| Crystal | Space group | Functional | Remark | Electronic density of states near the Fermi level (within about 0.4 eV) [states/eV per atom] | DOS spin polarization near E_F [%] |
|---|---|---|---|---|---|
| NiCu | P-6m2 | DFT (PBE) | doubtful | 0.972 | -13.74 |